Hole carriers in Bi2O2(SeO4) (space group Ccce) was studied in r2SCAN with spin–orbit coupling, where its Seebeck coefficient S at T = 600 K and doping concentration 1e+18 cm⁻³ equals 746 μV/K, its Seebeck coefficient S at T = 600 K and doping concentration 1e+19 cm⁻³ equals 547 μV/K, its Seebeck coefficient S at T = 600 K and doping concentration 1e+20 cm⁻³ equals 349 μV/K and its Seebeck coefficient S at T = 600 K and doping concentration 1e+21 cm⁻³ equals 156 μV/K.
Hole carriers in MgZrN2 (space group Pnma) was studied in r2SCAN with spin–orbit coupling, where its Seebeck coefficient S at T = 600 K and doping concentration 1e+18 cm⁻³ equals 545 μV/K, its Seebeck coefficient S at T = 600 K and doping concentration 1e+19 cm⁻³ equals 349 μV/K, its Seebeck coefficient S at T = 600 K and doping concentration 1e+20 cm⁻³ equals 167 μV/K and its Seebeck coefficient S at T = 600 K and doping concentration 1e+21 cm⁻³ equals 64 μV/K.
Negative charge carriers (e⁻) in PbSe (space group P6_3mc) was studied in r2SCAN with spin–orbit coupling (remark: The undoped crystal's own electrons and holes change the coefficient by 10 μV/K or more up to 10¹⁹ per cm³ at 300 K, up to 10¹⁹ at 600 K and up to 10²⁰ at 900 K, and the second set's often at heavier doping and lower temperature too. Those values hang on the gap, and on giving electrons and holes the same relaxation time. r2SCAN usually makes a gap too narrow. HSE06 gives these bands a gap of 0.11 eV), where its Seebeck coefficient S at T = 600 K and doping concentration 1e+18 cm⁻³ equals -40 μV/K, its Seebeck coefficient S at T = 600 K and doping concentration 1e+19 cm⁻³ equals -113 μV/K, its Seebeck coefficient S at T = 600 K and doping concentration 1e+20 cm⁻³ equals -162 μV/K and its Seebeck coefficient S at T = 600 K and doping concentration 1e+21 cm⁻³ equals -54 μV/K.
Within HSE06 with spin–orbit coupling, negative charge carriers (e⁻) in low-temperature Li3AsO4 is found to have a Seebeck coefficient S at T = 600 K and doping concentration 1e+18 cm⁻³ of -513 μV/K, a Seebeck coefficient S at T = 600 K and doping concentration 1e+19 cm⁻³ of -317 μV/K and a Seebeck coefficient S at T = 600 K and doping concentration 1e+20 cm⁻³ of -139 μV/K.
Within HSE06 with spin–orbit coupling, negative charge carriers (e⁻) in CaMg2(SO4)3 (space group P6_3/m) is found to have a Seebeck coefficient S at T = 600 K and doping concentration 1e+18 cm⁻³ of -524 μV/K, a Seebeck coefficient S at T = 600 K and doping concentration 1e+19 cm⁻³ of -327 μV/K, a Seebeck coefficient S at T = 600 K and doping concentration 1e+20 cm⁻³ of -148 μV/K and a Seebeck coefficient S at T = 600 K and doping concentration 1e+21 cm⁻³ of -31 μV/K.
Holes in Cu2BeSnTe4 (space group I-4) was studied in HSE06 with spin–orbit coupling, where its Seebeck coefficient S at T = 600 K and doping concentration 1e+18 cm⁻³ equals 501 μV/K, its Seebeck coefficient S at T = 600 K and doping concentration 1e+19 cm⁻³ equals 330 μV/K, its Seebeck coefficient S at T = 600 K and doping concentration 1e+20 cm⁻³ equals 160 μV/K and its Seebeck coefficient S at T = 600 K and doping concentration 1e+21 cm⁻³ equals 59 μV/K.
Within HSE06 with spin–orbit coupling, negative charge carriers (e⁻) in HfTi2Ni2Pd2As4 (space group Pm) is found to have a Seebeck coefficient S at T = 600 K and doping concentration 1e+18 cm⁻³ of -10 μV/K, a Seebeck coefficient S at T = 600 K and doping concentration 1e+19 cm⁻³ of -11 μV/K, a Seebeck coefficient S at T = 600 K and doping concentration 1e+20 cm⁻³ of -23 μV/K and a Seebeck coefficient S at T = 600 K and doping concentration 1e+21 cm⁻³ of -56 μV/K.
Within r2SCAN with spin–orbit coupling, electrons in Bi14Mo5O36 (space group C2) (remark: The electrons are so heavy that they may hop rather than move in bands, which the calculation assumes) is found to have a Seebeck coefficient S at T = 600 K and doping concentration 1e+18 cm⁻³ of -712 μV/K, a Seebeck coefficient S at T = 600 K and doping concentration 1e+19 cm⁻³ of -513 μV/K, a Seebeck coefficient S at T = 600 K and doping concentration 1e+20 cm⁻³ of -316 μV/K and a Seebeck coefficient S at T = 600 K and doping concentration 1e+21 cm⁻³ of -120 μV/K.
Hole carriers in Li4WO5 (space group P-1) was studied in r2SCAN with spin–orbit coupling, where its Seebeck coefficient S at T = 600 K and doping concentration 1e+18 cm⁻³ equals 825 μV/K, its Seebeck coefficient S at T = 600 K and doping concentration 1e+19 cm⁻³ equals 626 μV/K, its Seebeck coefficient S at T = 600 K and doping concentration 1e+20 cm⁻³ equals 428 μV/K and its Seebeck coefficient S at T = 600 K and doping concentration 1e+21 cm⁻³ equals 230 μV/K.
Hole carriers in ordered Bi2Te1.5Se1.5 (space group Cm) was studied in HSE06 with spin–orbit coupling, where its Seebeck coefficient S at T = 600 K and doping concentration 1e+18 cm⁻³ equals 17 μV/K, its Seebeck coefficient S at T = 600 K and doping concentration 1e+19 cm⁻³ equals 249 μV/K, its Seebeck coefficient S at T = 600 K and doping concentration 1e+20 cm⁻³ equals 199 μV/K and its Seebeck coefficient S at T = 600 K and doping concentration 1e+21 cm⁻³ equals 47 μV/K.
Within r2SCAN with spin–orbit coupling, negative charge carriers (e⁻) in Tl2PbZrS4 (space group C2/c) (remark: The undoped crystal's own electrons and holes change the coefficient by 10 μV/K or more up to 10¹⁸ per cm³ at 900 K, and the second set's often at heavier doping and lower temperature too. Those values hang on the gap, and on giving electrons and holes the same relaxation time. r2SCAN usually makes a gap too narrow. HSE06 gives these bands a gap of 1.19 eV) is found to have a Seebeck coefficient S at T = 600 K and doping concentration 1e+18 cm⁻³ of -461 μV/K, a Seebeck coefficient S at T = 600 K and doping concentration 1e+19 cm⁻³ of -267 μV/K, a Seebeck coefficient S at T = 600 K and doping concentration 1e+20 cm⁻³ of -109 μV/K and a Seebeck coefficient S at T = 600 K and doping concentration 1e+21 cm⁻³ of -38 μV/K.
Hole carriers in ZrSn2Se4 (space group Pbam) was studied in HSE06 with spin–orbit coupling, where its Seebeck coefficient S at T = 600 K and doping concentration 1e+18 cm⁻³ equals 573 μV/K, its Seebeck coefficient S at T = 600 K and doping concentration 1e+19 cm⁻³ equals 377 μV/K, its Seebeck coefficient S at T = 600 K and doping concentration 1e+20 cm⁻³ equals 194 μV/K and its Seebeck coefficient S at T = 600 K and doping concentration 1e+21 cm⁻³ equals 67 μV/K.